aqueous Si(SiH₃)₃–F + H2O reaction (Si–F cleavage, cluster model of Si following a halogen etch), in neat water with 2 additional explicit waters, associative route; ωB97M-V/C-PCM//B3LYP-D4 (remark: this method missed its lab check; in ωB97M-V/SMD it lies below a neighboring minimum, so is no barrier from that side); relative Gibbs energy of TS2 (hydrogen transfer, 25 °C, separated reactants as zero) 79.9 kJ/mol
the aqueous cleavage of the Si-O bond of Si(CH2CH2CF3)(OH)2-OSiH3 (a cluster model of a low-k film or a silane's monolayer) by H3PO4, 3 further explicit waters, etchant at 1 mol/L, associative path; LC-ωPBE-D3(BJ)/SMD//B3LYP-D4 (remark: this method missed its lab check; in ωB97M-V/SMD it lies below a neighboring minimum, so is no barrier from that side); Gibbs energy at 25 °C of the second transition state, where the silicon–oxygen bond breaks, referenced to infinitely separated reactants 67.8 kJ/mol
aqueous-phase reaction in which the HO₂⁻ anion oxidizes the Si-H bond of a SiH(SiH₃)₂-H cluster used to model silicon, microsolvated by 2 additional H2O, c(etchant) = 1 mol/L, oxidation in multiple steps; ωB97M-V/C-PCM//B3LYP-D4 (remark: this method missed its lab check; probably too high, as this functional overestimates saddles with a long O-O bond); Gibbs free energy change from the separate reactants to transition state 2 (O–H bond formation, Si–H and O–O bond rupture, H transfer) at 25 °C 77.4 kJ/mol
NH₃-aided aqueous reaction of water with the SiO₂ model cluster Si(OSiH₃)₃-OH that breaks the Si–O bond, associative pathway, 3 additional explicit waters, etchant concentration 1 mol/L; LC-ωPBE-D3(BJ)/SMD//B3LYP-D4 (remark: this method missed its lab check; in ωB97M-V/SMD it lies below a neighboring minimum, so is no barrier from that side); relative Gibbs energy of TS2 (hydrogen transfer, 25 °C, separated reactants as zero) 41.7 kJ/mol
H₃O⁺-assisted cleavage of the Ga–O bond by HF in water for the GaCl₂(H₂O)-OGa(OH)₂(H₂O) cluster model of Ga₂O₃, pathway with the new ligand coordinating to the metal first, 3 additional explicit waters, preformed etchant complex at 1 mol/L; ωB97M-V/C-PCM//B3LYP-D4 (remark: this method missed its lab check; no saddle was found, so a constrained structure stands in for it; includes the metal's uptake of water; the metal may hold too few waters; forms with a further bridge, which can be much lower, were left out); Gibbs energy at 25 °C of the second transition state, where the gallium–oxygen bond breaks, referenced to infinitely separated reactants -36.3 kJ/mol
aqueous cleavage of the Si-O bond of Si(OH)F2-OH by HF2⁻ with NH4⁺, with 3 extra water molecules treated explicitly, 1 mol L⁻¹ preassembled etchant, via an associative pathway; ωB97M-V/C-PCM//B3LYP-D4 (remark: this method missed its lab check; in ωB97M-V/SMD it lies below a neighboring minimum, so is no barrier from that side); relative Gibbs energy of TS2 (hydrogen transfer, 25 °C, separated reactants as zero) 10.4 kJ/mol
SiF₃-NHSi(OH)₃ + H2O reaction in aqueous solution (Si–N cleavage, silicon nitride cluster model), in neat water with 3 additional explicit waters, associative route; ωB97M-V/C-PCM//B3LYP-D4 (remark: this method missed its lab check; in ωB97M-V/SMD it lies below a neighboring minimum, so is no barrier from that side); relative Gibbs energy of TS2 (hydrogen transfer, 25 °C, separated reactants as zero) 11.6 kJ/mol
neutral Si–O bond hydrolysis in Si(OSiH₃)(OH)₂–OH (SiO₂ cluster model) in water, in neat water with 3 additional explicit waters, associative route; r²SCAN-D4/SMD//B3LYP-D4 (remark: this method missed its lab check; in ωB97M-V/SMD it lies below a neighboring minimum, so is no barrier from that side); free energy at 25 °C of the second activated complex (2 hydrogen transfers) relative to the sum of the individual reactant free energies 64.6 kJ/mol; free energy at 25 °C of the third activated complex (2 hydrogen transfers) with the separated reactants taken as zero 66.1 kJ/mol
aqueous reaction Si(NH₂)(OH)₂-NH₂ + F⁻ + NH₄⁺ (Si–N cleavage, silicon nitride cluster model), with 3 extra water molecules treated explicitly, 1 mol L⁻¹ preassembled etchant, via an associative pathway; LC-ωPBE-D3(BJ)/SMD//B3LYP-D4 (remark: this method missed its lab check; in ωB97M-V/SMD it lies below a neighboring minimum, so is no barrier from that side); relative Gibbs energy of TS2 (hydrogen transfer, 25 °C, separated reactants as zero) 30.2 kJ/mol
cleavage of the Sn–O bond by aqueous F⁻ in the Sn(OH)₃-OSn(OH)₃ cluster model of SnO₂, 6 added explicit waters, c(etchant) = 1 mol/L, via initial addition of the new group to the metal; ωB97M-V/SMD//B3LYP-D4 (remark: this method missed its lab check; no saddle was found, so a constrained structure stands in for it; includes the metal's uptake of water; the metal may hold too few waters; forms with a further bridge, which can be much lower, were left out); Gibbs energy at 25 °C of the second transition state, where the tin–oxygen bond breaks, referenced to infinitely separated reactants -97.0 kJ/mol
aqueous cleavage of the Si-O bond of Si(OH)2-O in the ring Si(OH)2O(Si(OH)2O) (a cluster model of strained SiO2) by water (helped by H3PO4), associative pathway, 3 additional explicit waters, etchant concentration 1 mol/L; ωB97M-V/C-PCM//B3LYP-D4 (remark: this method missed its lab check); relative Gibbs energy of TS2 (hydrogen transfer, 25 °C, separated reactants as zero) 31.8 kJ/mol; ΔG(separated reactants → adduct Int2) at 25 °C 24.5 kJ/mol
the aqueous cleavage of the Si-O bond of Si(OH)3-OH by HF2⁻, 4 further explicit waters, etchant at 1 mol/L, associative path; PBE0-D3(BJ)/SMD//B3LYP-D4 (remark: this method missed its lab check; in ωB97M-V/SMD it lies below a neighboring minimum, so is no barrier from that side); relative Gibbs energy of TS2 (hydrogen transfer, 25 °C, separated reactants as zero) 31.3 kJ/mol
scission of the Si-N bond of SiF₃-NHSiF₃ (a Si3N4 model cluster) by HF₂⁻ in aqueous solution, associative pathway, 3 additional explicit waters, etchant concentration 1 mol/L; r²SCAN-D4/SMD//B3LYP-D4 (remark: this method missed its lab check; in ωB97M-V/SMD it lies below a neighboring minimum, so is no barrier from that side); free energy at 25 °C of the second activated complex (2 hydrogen transfers) relative to the sum of the individual reactant free energies -33.2 kJ/mol
aqueous cleavage of the Si-O bond of Si(CH3)2-O in the ring Si(CH3)2O(SiH2O)3 (a cluster model of a low-k organosilicate) by acid hydrolysis with H3O⁺, associative pathway, 3 additional explicit waters, etchant concentration 1 mol/L; PBE0-D3(BJ)/SMD//B3LYP-D4 (remark: this method missed its lab check; in ωB97M-V/SMD it lies below a neighboring minimum, so is no barrier from that side; probably too high, as the hydronium must stay beside the bond); relative Gibbs energy of TS2 (Si-O cleavage and H transfer, 25 °C, separated reactants = 0) 102.3 kJ/mol
the aqueous cleavage of the Si-H bond of SiH(CH3)2-H (a cluster model of hydrogen-rich SiC or SiCO) by F⁻, 3 further explicit waters, etchant at 1 mol/L, associative path; DLPNO-CCSD(T)/CBS//B3LYP-D4 plus ωB97M-V/SMD solvation (remark: this method missed its lab check; in ωB97M-V/SMD it lies below a neighboring minimum, so is no barrier from that side); Gibbs energy at 25 °C of the second transition state, where the silicon–hydrogen bond breaks, referenced to infinitely separated reactants 101.2 kJ/mol
Zr–N bond cleavage in ZrF₃-NHZr(OH)₃ (a cluster model of an oxidized zirconium nitride surface) by HF₂⁻ in aqueous solution, 3 added explicit waters, c(etchant) = 1 mol/L, via initial addition of the new group to the metal; PBE0-D3(BJ)/SMD//B3LYP-D4 (remark: this method missed its lab check; includes the metal's uptake of water; the metal may hold too few waters; forms with a further bridge, which can be much lower, were left out); free energy of the second transition state (formation of the Zr–F bond) relative to the isolated reactants at 25 °C -149.2 kJ/mol